Simulation summary

| compound | space group | system | method | remark | result |
|---|---|---|---|---|---|
| Li8VO6 | R-3 | +2.25% biaxial strain in the (0001) plane, other dimensions held | CHGNet 0.3.0 (machine-learned potential) | - | strain energy Es 5.462 meV/atom; average in-plane stress (tensile positive) 4.294 GPa |
| Pb2HgSe3 | #164 | - | PBE | - | mass density 8.397 g/cc; mean distance to the closest neighbouring atom 3.017 angstrom; lattice parameter a 4.320 angstrom; unit-cell edge length c 10.42 angstrom; average nearest-neighbor distance at the 6-coordinate Hg site 2.947 angstrom |
| YV4Si2 | #136 | - | PBE | - | net spin moment 0.00 μB per atom |
| PbSnF2Br2 | P4mm | - | LDA | without LO-TO splitting | highest Γ-point phonon frequency 268 cm-1 |
| TiAl5 | #164 | - | PBEsol | - | N(E) within ~0.4 eV of EF 0.536 states/eV per atom |
| Ga2Sb4Te9 | - | nanosheet | HSEsol | doubtful: the step to a band edge, which was taken from another method's bands, may not hold here | E_vac − E_CBM 4.47 eV |
| Sc2Al3B3N8 | #6 | - | r2SCAN | - | calculated direct band gap 2.591 eV |
| TiZrCu | I4mm | - | PBEsol | - | calculated energy band gap 0.00 eV |
| cubic zinc telluride | - | -1% biaxial strain in the (110) plane | r2SCAN+D3(BJ) | - | strain energy Es 1.854 meV/atom; average in-plane stress (tensile positive) -1.051 GPa |
| MoAl2 | #139 | - | PET-OMat-S (machine-learned potential) | - | average volume per atom 15.4 Å³/atom |
| Mo2S3Se | Imm2 | - | LAK | doubtful: it includes the strain energy of another functional's geometry | formation energy per atom -0.87 eV per atom |
| BaSi6N8 | #44 | - | PBEsol+D3 | - | calculated direct band gap 3.594 eV |